r²SCAN+D3(BJ)+SOC predicts that WRuAl [P3112] has a density of electronic states g(E) within roughly 0.2 eV on either side of the Fermi level of 0.591 states/eV per atom.
LAK gives ScLaInSn [F-43m] a density of electronic states g(E) within roughly 0.2 eV on either side of the Fermi level of 0.924 states/eV per atom and an average vF of 3.453 10⁵ m/s.
r²SCAN gives Mo2Sn3Ge [Fmm2] (lattice parameters set to Mo2Sn3Pb values) a density of electronic states g(E) within roughly 0.2 eV on either side of the Fermi level of 0.408 states/eV per atom.
WC gives TiPdAl [P63/mmc] (+2% (0001) biaxial strain) a density of electronic states g(E) within roughly 0.2 eV on either side of the Fermi level of 0.688 states/eV per atom.
r²SCAN predicts that BaAu2AgZn2 [P-3m1] has a density of electronic states g(E) within roughly 0.2 eV on either side of the Fermi level of 0.277 states/eV per atom, a ħω_p (directional average) of 4.720 eV, a bare in-plane plasma frequency ωp,ab of 5.528 eV, an intraband plasma frequency ωp (E ∥ c) of 2.393 eV, a product of resistivity and electron mean free path, averaged over directions of 19.01 10⁻¹⁶ Ω m² and a ρλ perpendicular to the c-axis of 14.37 10⁻¹⁶ Ω m².
SG4 gives ZrTaAg [P4/nmm] a density of electronic states g(E) within roughly 0.2 eV on either side of the Fermi level of 0.885 states/eV per atom.
TASK gives InGaBi2 [P-4m2] (lattice parameters set to InGaSb2 values) a density of electronic states g(E) within roughly 0.2 eV on either side of the Fermi level of 0.015 states/eV per atom.
LDA gives NiAs-type palladium monotelluride (+1.2% (10-10) biaxial strain) a density of electronic states g(E) within roughly 0.2 eV on either side of the Fermi level of 0.501 states/eV per atom, an average vF of 5.880 10⁵ m/s, an E_strain of 2.315 meV atom⁻¹ and a mean in-plane stress σ∥ (positive = tensile) of 1.458 GPa.
PBEsol gives TaW2Nb2 [I4/mmm] a density of electronic states g(E) within roughly 0.2 eV on either side of the Fermi level of 0.816 states/eV per atom, a modulus of rigidity (Hill average) of 66.64 GPa, an aggregate Young's modulus Y (VRH) of 182.8 GPa, a stiffness matrix element C11 of 368.9 GPa, a stiffness matrix element C12 of 171.3 GPa and a stiffness matrix element C13 of 173.7 GPa.
rSCAN gives PtAl3 [Pmmn] a density of electronic states g(E) within roughly 0.2 eV on either side of the Fermi level of 0.389 states/eV per atom.
r²SCAN gives MgTiAu2 [P63/mmc] (lattice parameters set to MgScAu2 values) a density of electronic states g(E) within roughly 0.2 eV on either side of the Fermi level of 0.685 states/eV per atom.
optB86b-vdW predicts that SrCaBr2 [R-3m] (under uniaxial strain of -1.5% in the [1-100] direction) has a density of electronic states g(E) within roughly 0.2 eV on either side of the Fermi level of 0.603 states/eV per atom and an average vF of 3.322 10⁵ m/s.
HISS gives HfPdIn [P63/mmc] a density of electronic states g(E) within roughly 0.2 eV on either side of the Fermi level of 0.440 states/eV per atom.
r²SCAN gives osmium monoboride [P-6m2] a density of electronic states g(E) within roughly 0.2 eV on either side of the Fermi level of 0.239 states/eV per atom, an average vF of 7.981 10⁵ m/s, a modulus of rigidity (Hill average) of 231.3 GPa, an aggregate Young's modulus Y (VRH) of 576.6 GPa, a stiffness matrix element C11 of 667.8 GPa and a stiffness matrix element C12 of 215.1 GPa.
HSE06 gives BaMg2Zn [R3m] a density of electronic states g(E) within roughly 0.2 eV on either side of the Fermi level of 0.604 states/eV per atom and an average vF of 4.810 10⁵ m/s.
WC gives Ti6HfAl [P-6m2] a density of electronic states g(E) within roughly 0.2 eV on either side of the Fermi level of 0.932 states/eV per atom.
r²SCAN gives BaAuIn3 [I4mm] a density of electronic states g(E) within roughly 0.2 eV on either side of the Fermi level of 0.377 states/eV per atom.
LDA predicts that TaTiWMo [P4mm] has a density of electronic states g(E) within roughly 0.2 eV on either side of the Fermi level of 1.168 states/eV per atom and an average vF of 4.778 10⁵ m/s.
LDA predicts that CsNiH [Cmcm] has a density of electronic states g(E) within roughly 0.2 eV on either side of the Fermi level of 0.460 states/eV per atom.
r²SCAN+rVV10+SOC predicts that ZrWS2Te2 [P3m1] (on the lattice of TiWS2Te2) has a density of electronic states g(E) within roughly 0.2 eV on either side of the Fermi level of 0.446 states/eV per atom.
PBEsol gives LaTiNi2 [Amm2] (lattice parameters set to LaScNi2 values) (remark: doubtful: the average over energy may be far from the value at the Fermi level itself, and can even change the other way) a density of electronic states g(E) within roughly 0.2 eV on either side of the Fermi level of 1.100 states/eV per atom.
SCAN gives Ti5AlC2 [P-6m2] (lattice parameters set to Zr5AlC2 values) a density of electronic states g(E) within roughly 0.2 eV on either side of the Fermi level of 0.800 states/eV per atom.
r²SCAN+SOC predicts that Zr4O2SbS [P-6m2] has a density of electronic states g(E) within roughly 0.2 eV on either side of the Fermi level of 0.485 states/eV per atom.
v2-sregTM predicts that CoAuIn3 [P3m1] has a density of electronic states g(E) within roughly 0.2 eV on either side of the Fermi level of 0.357 states/eV per atom.